{"formula": "bilayer of H-MoSTe (S-Mo-Te from the bottom) on WSe2 in AbA AbA stacking", "case": "stacking sequence read from the bottom up, capital letters denote anions, lattice-matched by strain", "xc": "r²SCAN+rVV10", "remark": "not checked against measurements", "energy relative to AbA BcB stacking [meV per unit cell]": 81.77, "interlayer spacing between the facing atomic planes [Å]": 3.768, "electrostatic potential step (vacuum above minus below) [mV]": 1446.5}
{"formula": "a bilayer of WSSe (Se-W-S from the bottom) on MoSe2 in AbA CaC stacking", "case": "sites lettered from the bottom, anions in capitals, strained to a common lattice", "xc": "rev-vdW-DF2", "remark": "not checked against measurements; sensitive to the choice of valence shells", "energy relative to AbA BcB stacking [meV per unit cell]": -1.61, "interlayer spacing between the facing atomic planes [Å]": 3.194}
{"formula": "2L MoSe₂ (parallel, AbA/AbA)", "case": "under -1% biaxial strain, stacking listed bottom to top, anions in uppercase", "xc": "HSE06-D3(BJ) on r²SCAN+rVV10 geometries", "remark": "not checked against measurements; sensitive to the layer spacing, which this method didn't relax", "energy relative to AbA BcB stacking [meV per unit cell]": 133.42}
{"formula": "intermediate structure of parallel bilayer WSe₂ halfway between the AbA BcB and AbA CaC configurations", "case": "under +2% biaxial strain, stacking listed bottom to top, anions in uppercase", "xc": "HSE06-D3(BJ) on r²SCAN+rVV10 geometries", "remark": "not checked against measurements; sensitive to the layer spacing, which this method didn't relax", "energy relative to AbA BcB stacking [meV per unit cell]": 30.11}
{"formula": "parallel bilayer of H-MoTe2 midway between AbA BcB and AbA CaC stacking", "case": "under +1% biaxial strain, stacking listed bottom to top, anions in uppercase", "xc": "rev-vdW-DF2", "remark": "not checked against measurements; sensitive to the choice of valence shells", "energy relative to AbA BcB stacking [meV per unit cell]": 23.77, "interlayer spacing between the facing atomic planes [Å]": 3.567}